Computed values

Q: What does AM05 give for a neutral Pd-on-Zr antisite in ZrPd3 in Pm-3m (32-atom cell, Pd-rich) (remark: doubtful: it includes the strain energy of another functional's geometry)?
A: The defect formation energy is -0.91 eV.

Task: estimate the HISS+SOC result for the (100) surface of triclinic LaCoN3 in P-1, No. 2 (thickness t = 4.0 Å).
Answer: calculated band-gap energy 2.23 eV

Q: What does HSE06 hybrid DFT give for Se substituting for O (4-fold site) in Mg2BiVO6 in Cmcm (1 in 24)?
A: The substitutional energy is 3.96 eV.

Q: What does DFT (PBEsol) give for Au substituting for Pt (Au_Pt) (site 1 of 2) in D0c Pt3Al (site fraction 1/24)?
A: The D(E) averaged from about 0.4 eV below to about 0.4 eV above EF is 0.495 states/eV per atom.

Q: What does PET-OMat-S (machine-learned potential) give for Mo substituting for Nb (site 1 of 5) in Nb14VPt in P4/mmm (1 in 28)?
A: The substitutional energy is -0.19 eV.

Q: What does DFT (PBEsol) give for a (100)-oriented film of Cr5Mn (~13 Å thick ({100} of the parent cubic lattice), outermost Cr replaced by Ti)?
A: The vacuum work function is 4.21 eV.

Q: What does r2SCAN meta-GGA give for vacancy-ordered double perovskite cesium hafnium bromide?
A: The E_form is -2.05 eV/atom.
As measured, it has a formation enthalpy of -1793 kJ/mol (298 K).

Q: What does SevenNet-0 (machine-learned potential) give for N substituting for O (N_O) in tetragonal aluminum monoxycarbide (Al2CO) in I-42d, No. 122 (site fraction 1/8)?
A: The substitutional energy is 2.57 eV.

Q: What does PET-OMat-S (machine-learned potential) give for monoclinic Rh2Pt4In7Sn in Pm, No. 6?
A: The E_form is -0.38 eV/atom.

Task: estimate the r2SCAN meta-GGA result for the (110) surface of tetragonal Ga2SiS in I-42d, No. 122 (thickness t = 5.9 Å).
Answer: conduction band minimum below the vacuum level 4.81 eV

Q: What does HSE06 hybrid DFT give for the (110) surface of β-RbCuC2 (thickness t = 6.3 Å)?
A: The conduction band minimum below the vacuum level is 1.89 eV.

Q: What does r²SCAN+D3(BJ)-ATM give for benitoite-type BaSi4O9?
A: The E_form is -3.13 eV/atom.

Q: What does r²SCAN+D3(BJ) give for Bi substituting for Te (Bi_Te) in 1T-silicon ditelluride (site fraction 1/36)?
A: The substitutional energy is 0.73 eV.

Task: estimate the HSE06 hybrid DFT result for monoclinic KGaSe2 in C2/c, No. 15.
Answer: average volume per atom 31.2 A^3/atom

Q: What does r²SCAN+SOC give for φ-AgIn2 in I4/mcm, No. 140 (remark: doubtful)?
A: The D(E) averaged from about 0.4 eV below to about 0.4 eV above EF is 0.345 states/eV per atom.

Q: What does DFT (PBEsol) give for the (110) surface of cubic MnRuCoGa in F-43m, No. 216 (thickness t = 6.1 Å)?
A: The calculated band-gap energy is 0.00 eV.